One impact of a neutral 5 eV O atom on rearranged NH2/NH-functionalized a-Si3N4 surface (incident along the normal, aimed at a point 0.1 Å from the highest Si atom, on a line that passes 0.60 Å from H 0.7 Å above the top and 0.66 Å from N at the top, slab at 0 K) was studied in RPBE on r2SCAN geometries (remark: not checked against measurements; a longer run might end differently; one trajectory, not a mean; a learned potential made the glass), where its permanent energy change from the O impact (relaxed slab with the O and any ejected species at rest, vs. untouched slab and free projectile) equals -2.06 eV. Within ωB97X-D3(BJ), the reactant-side complex (gas-phase protolysis, WBr5 + PH3 → W(PH2)Br4 + HBr) (doublet) is found to have a H–Br separation for the bond created by the reaction of 3.09 Å and a Mayer bond order of the H–Br bond formed in the reaction of 0.00. Within LAK on r2SCAN geometries, an O atom (bonded to 3 Ga; 2.58 Å from the defect) at interstitial H (charge -1; as a hydroxyl; nearest metals Ga at 2.4 Å, Ga at 2.5 Å, Ga at 2.9 Å, Ga at 3.0 Å and Ga at 3.2 Å) in amorphous Ga-Zn mixed oxide with a molar Ga-to-Zn ratio of 5:1 (remark: such values missed their lab check; a learned potential made the glass; metals trap two of the electrons; includes a lasting rearrangement of the glass) is found to have an electric quadrupole coupling constant C_Q of the O-17 nucleus of 3.04 MHz. Zr on Y's site next to a vacancy of O in cubic Y2O3 (Ia-3) (charge 0, spin 1/2, on the Y site with 6 O at a mean 2.28 Å, about C1 symmetry, nucleus: Zr with 5 O at 2.08 to 2.32 Å, part of the defect and with the most spin) was studied in PBEsol on HSE06 geometries, where its CQ(⁹¹Zr) equals -58.5 MHz and its Voronoi spin population of the atom equals 0.168 electrons. BAs (space group F-43m) doped with S to 1.1×10²¹ cm⁻³ (3.12% substitution of As) (periodic array of neutral dopants, at the undoped r2SCAN lattice, no spin-orbit coupling) was studied in LAK on r2SCAN geometries (remark: the same calculation in HSE06 missed its lab check), where its Fermi level position with respect to the valence band edge (EF − Ev) equals 1.956 eV, its conduction-electron optical mass m_opt equals 0.408 m0 and its unscreened plasma energy ħω_p equals 1.96 eV. Within RPBE//rev-vdW-DF2, the SiH2Cl2* → SiHCl2* + H* step on Si-terminated CoSi2(111) at a 1,4-diisopropyl-1,4-diazabutadiene (iPr-dad) precoverage of 0.7 nm⁻² (1.49 nm² cell, iPr-dad: 1,4-diisopropyl-1,4-diazabutadiene) (remark: not checked against measurements) is found to have a ΔEr (each adsorbed species calculated separately) of -0.85 eV. Within B3LYP-D4/C-PCM with no outer waters, aqueous [Ir(C3H4N2)(H2O)5]³⁺ (octahedral, singlet, ligand bound by 1 ring N, protonated at ring N; ligand, in any protonation state: pyrazole) is found to have a d(Ir–N_ring) of 2.015 Å, a shortest bond distance between iridium and an aqua ligand of 2.061 Å and a greatest iridium–oxygen bond length to an aqua ligand of 2.096 Å. the gas-phase protolysis Co(CH2CHCH2)(CO)3 + (CH3)3CNH2 → Co((CH3)3CNH)(CO)3 + CH3CHCH2 was studied in PBE0-D3(BJ)//ωB97X-D3(BJ) (remark: the same calculation in ωB97M-V missed its lab check on activation energies), where its enthalpy of the singlet transition state relative to the separated reactants at 298 K equals 97.0 kJ mol⁻¹. A free-standing 0.97 nm diameter [10-10] nanowire of NbSi2 (P6222) (42 atoms per repeat, as Nb14Si28) was studied in r2SCAN (remark: this method missed its lab check on elements' work functions), where its Φ equals 4.20 eV. Within r2SCAN+rVV10, one B atom on free-standing monolayer 1H-WSe2 with two Se vacancies, one in each face and as close as they can be (where it lands) (remark: bonds of the sheet break open) is found to have a distance from the centre plane of the sheet of 0.80 Å, a B Bader charge of -0.64 e, a magnetic moment in the PAW sphere of B of 0.05 μ_B, a distance from the guest B to the nearest W atom in the sheet of 2.02 Å, a maximum atomic displacement Δr_max within the membrane of 0.33 Å and a total spin moment Ms of 1 μ_B. An O atom (bonded to 2 Ga and 1 Zn at 1.81 to 1.95 Å) (the lower in coupling of 2 such) in amorphous Ga-Zn mixed oxide with a molar Ga-to-Zn ratio of 1:1 (defect-free, quenched sample 4) was studied in HSE06 on r2SCAN geometries (remark: such values missed their lab check; a learned potential made the glass; the sign means little, as η is near 1), where its electric quadrupole coupling constant C_Q of the O-17 nucleus equals -4.59 MHz. Within rev-vdW-DF2 with HSE06 band edges, K(i) in wurtzite beryllium monoxide (with the pure elements as reservoirs) (remark: a lower state may be missing; not checked against measurements) is found to have a defect formation enthalpy with the Fermi energy at midgap of 10.71 eV and a most stable charge state with the Fermi level at midgap of 1 e. The band of the bend of OH bonded to Si (mixed with the Si-O stretch of OH bonded to Si; motion of the slab's own bonds; 3 modes per cell) at the reacting site after the step O-SiMe3* + AlMe3 → O-AlMe2* + SiMe4 (earlier: SiMe3(NMe2) binds at O-H and loses NMe2 as HNMe2) on α-cristobalite SiO2(101) with a single-silanol density of 4.9 nm⁻² (1.6 nm² cell) was studied in r2SCAN+rVV10 (remark: the product may have lower forms), where its relative weight of the specified vibration in the band equals 51 %. The band of the rock of SiH3 bonded to O (mixed with the skeletal bend at SiH3 bonded to O; 2 modes per cell) at the reacting site after the step O-H* + SiH3(NiPr2) → O-SiH3* + HNiPr2 on amorphous InGaZnO4 with 6.9 OH per nm² (1.2 nm² cell) was studied in r2SCAN+rVV10 (remark: not checked against measurements; one small patch, and a learned potential made the glass; the product may have lower forms), where its IIR per cell (E ⊥ surface) equals 30 km/mol. Within r2SCAN, Cr(i) in rock salt magnesium monoxide (in the lowest form on its migration path) (remark: not checked against measurements) is found to have an Ω_rel for q = +1 with EF at the valence-band maximum of 28.3 Å3 and a ΔV_rel (q = +1, EF = EC) of 38.1 Å3. Within rev-vdW-DF2, Ni(acac)2 adsorbed on Ni/Si-terminated NiSi(111) precovered with 3.9 I per nm² (1.54 nm² cell, acac: acetylacetonate) is found to have a Bader charge on the adsorbate (net) of -2.79 e, an adsorption-induced work function shift Δφ of -0.82 eV and an upper end of the adsorbate's harmonic vibrational spectrum of 3091 cm⁻¹. A gain peak (mostly the antisymmetric C-H stretch of CH3 bonded to N; the higher in wavenumber of 2 such) in the infrared difference spectrum (after less before, reacting groups only, field normal to the surface, 20 cm-1 line width) of the step C-H* + Hf(NMe2)4 → C-Hf(NMe2)3* + HNMe2 on diamond(111) with each topmost C atom bonded to one H atom (0.9 nm² cell) was studied in r2SCAN+rVV10 (remark: the product may have lower forms), where its harm. freq. equals 3057 cm⁻¹. An O atom (bonded to 1 In and 2 Ga at 1.90 to 2.14 Å) in a-InGaZnO (In:Ga:Zn = 2:3:1) (defect-free, quenched sample 4) was studied in r2SCAN (remark: such values missed their lab check; a learned potential made the glass), where its electric quadrupole coupling constant C_Q of the O-17 nucleus equals 5.66 MHz and its quadrupole asymmetry parameter η equals 0.20. Within rev-vdW-DF2, an ordered monolayer of the phosphonic acid C6H7O3P (R-PO(OH)2 → RPO3H* + H*, R = phenyl, H* on a surface anion) on bare (110) surface of RuO2 (5.1 molecules per nm², 2 per cell) (remark: not checked against measurements; r2SCAN+rVV10's magnetism here may be an artefact; not every molecule is bonded to the surface; protons moved, so the layer isn't quite the equation's product; without spin, though the layer may be magnetic) is found to have a SAM formation energy per molecule vs the unfunctionalized surface and gas-phase precursor (negative if exothermic) of -2.50 eV and a reaction energy per unit area relative to the uncoated surface and gas-phase molecules (negative = favorable) of -12.8 eV/nm². splitting of chemisorbed CH3CH(CH3)CH3 into adsorbed CH3CH(CH2)CH3 and a hydrogen adatom on Al-terminated NiAl(100) was studied in harmonic transition-state theory on r2SCAN+rVV10//rev-vdW-DF2 (remark: the same calculation in rev-vdW-DF2 missed its lab check on barriers), where its log10(kf/s⁻¹) at 200 °C equals 2.3, its log10(kf/s⁻¹) at 300 °C equals 4.0, its log10(kf/s⁻¹) at 400 °C equals 5.2, its log₁₀(k_−1/s⁻¹), reverse step, per site with θ = 1 for each reacting adsorbate, T = 300 °C equals -1.7 and its log10 of the reactive uptake coefficient per gas-surface collision at T = 300 °C equals -7.9. Within r2SCAN+rVV10, a C atom (in C6H14O3V; bonded to 3 H and C; one of 4 alike) of the adsorbed product of the step O-H* + VO(OiPr)3 → O-VO(OiPr)2* + iPrOH on hydroxylated (-111) face of monoclinic-phase HfO2 bearing 2.3 terminal and 2.3 bridging OH groups per square nanometer (coverage 0.76 per nm²) (remark: the product may have lower forms) is found to have a bond length d(C-H) of 1.09 Å, a C-C bond distance of 1.51 Å and a height above the topmost non-hydrogen atom of the adsorbate-free surface of 2.1 Å. Within rev-vdW-DF2, a bilayer of GaSe-type Ga2SeTe (Te-Ga-Ga-Se from the bottom) on SnSe2 midway between AbC AbbA and AbC BccB stacking (sites lettered from the bottom, anions in capitals, strained to a common lattice) (remark: not checked against measurements; rough, as the gap is nearly or fully closed; sensitive to the choice of valence shells) is found to have an energy relative to AbC AbbA stacking of 25.01 meV per unit cell and a vertical separation between the closest atomic planes of neighboring layers of 3.317 Å. Si on C's site next to interstitial H in 4H-SiC (P63mc) (on the hexagonal site of C, net spin 1 μB at charge 0 and 0 μB at charge -1, in a metastable form at charge -1) was studied in HSE06 (remark: one charge is never the lowest (negative U); such energies were too low in their lab check), where its vertical emission energy for recombination of a conduction band electron with the defect in charge state 0 equals 0.56 eV, its vertical photoionization energy for electron emission from charge state -1 equals 2.16 eV, its vertical emission energy for radiative hole capture at charge state -1 equals 0.98 eV and its vertical optical transition energy for hole ionization at q = 0 equals 2.58 eV. Within HSE06, a missing Ge atom close to the GeO2/Ge(001) heterointerface (2.1 Å into the Ge from interface 1, at a site bonded to 4 Ge) (remark: one site in one model; one charge is only metastable; the defect moves or rebonds away from this site; includes a wider rearrangement of the stack; not converged with the cell's size; this method missed its lab check) is found to have a thermodynamic transition level ε(-2/-3) relative to the Ge valence band maximum of 1.60 eV, a (-2/-3) charge transition level below the CBM of Ge of -0.94 eV, a -2/-3 CTL referenced to the VBM of amorphous GeO2 of 5.15 eV and an EC − Et (-2/-3, a-GeO2) of 0.04 eV.